r2SCAN + spin-orbit coupling + Boltzmann transport predicts that SrAg5 (P6/mmm) (remark: the same calculation in r2SCAN missed its lab check) has a phonon-limited resistivity at 673 K (along a) of 24.1 μΩ cm, a phonon-limited resistivity at 673 K (along c) of 10.9 μΩ cm and a phonon-limited resistivity at 673 K (averaged over directions) of 17.2 μΩ cm.
ωB97M-V without VV10//ωB97X-D3(BJ) gives gaseous CuCp(OH) (name: (cyclopentadienyl)(hydroxo)copper) a dipole moment of 2.52 D.
ωB97X-D3(BJ) predicts that gaseous Zr(OMe)4(CO)⁻ (doublet, anion of: carbonyltetramethoxozirconium) has a Hirshfeld spin population on the carbonyl ligand of 0.71.
transition-state theory on r2SCAN-D4//PBE0-D3(BJ) predicts that the gas-phase reaction AsH2Cl → AsH + HCl (remark: not checked against measurements; the products need a change of spin) has a log10 of the high-pressure rate constant in s⁻¹ (200 °C) of -10.1, a log10 of the high-pressure rate constant in s⁻¹ (300 °C) of -5.9 and a log10 of the high-pressure rate constant in s⁻¹ (400 °C) of -2.9.
r2SCAN+rVV10 on r2SCAN geometries gives an extra Li atom in phosphosilicate glass with one P to eight Si (+1 charge state, Fermi level at the middle of the gap, averaged over supercells using the most stable site in each) (remark: not checked against measurements; the glass is a bond-switching model) a solution energy (against bulk Li) of -2.11 eV and a solution energy (against a free Li atom) of -3.73 eV.
HSE06 on r2SCAN geometries predicts that an In atom (bonded to 6 O at 2.09 to 2.57 Å) in amorphous indium zinc oxide with an atomic In:Zn ratio of 2:1 (defect-free quenched configuration #2) (remark: such values missed their lab check, which had only other elements; a learned potential made the glass) has a quadrupole coupling C_Q of ¹¹⁵In of -193 MHz.
LAK on r2SCAN geometries gives a Ga atom (bonded to 4 O; 3.63 Å from the defect) at interstitial H (charge -1; as H on metal; nearest metals In at 1.7 Å, Ga at 1.9 Å, Ga at 2.9 Å, In at 3.4 Å and In at 3.5 Å) in amorphous InGaZnO4 (remark: such values missed their lab check; a learned potential made the glass; usually not the lowest form at this charge) a quadrupole coupling C_Q of ⁷¹Ga of 16.1 MHz.
LC-ωPBE-D3(BJ)/SMD//B3LYP-D4 with no outer waters predicts that ligand substitution in aqueous medium ([WO2(OH)2(H2O)2] + C2H2O4 ⇄ [WO(C2O4)(OH)2(H2O)] + 2 H2O) (ligand, in any protonation state: oxalate) (remark: not checked against measurements, and ωB97M-V/SMD's mean absolute error on binding constants is 8.1 log units) has a log10 of the equilibrium constant at 25 °C of 5.7.
HSE06 predicts that rock-salt NTa (remark: not checked against measurements; the lattice has imaginary phonons at 295 K in one or more functionals) has a product ρλ of resistivity and mean free path (constant mean free path) of 4.62 ×10⁻¹⁶ Ω m².
r2SCAN+rVV10 gives the reaction Si2H6(g) → SiH3* + SiH3* (dissociative adsorption; SiH3 goes to the Ge atom and SiH3 to the Si atom) at neighbouring atoms of two dimers in one row (bare Si and bare Ge) on hydrogen-passivated (2×1) reconstruction of the silicon (001) surface, outside the reaction site (in-plane supercell area 2.36 nm²) a length of the new Si-Ge bond in the product of 2.37 Å and a length of the new Si-Si bond in the product of 2.35 Å.
PBE0-D3(BJ) gives the gas-phase reaction Rh2Cl2(CO)4 → 2 RhCl(CO)2 (remark: not checked against measurements) a dissociation enthalpy at 298 K of 234.2 kJ/mol and a reaction entropy at 298 K and 1 bar of 200 J/(mol K).
optB88-vdW//rev-vdW-DF2 predicts that POF3/Ru(0001) (remark: the same calculation in rev-vdW-DF2 missed its lab check; some starts fell apart, so it may be short-lived) has an adsorption energy (negative if bound) of -0.96 eV and a formation energy (against H2O(g), PH3(g), HF(g) and H2(g)) of -2.87 eV.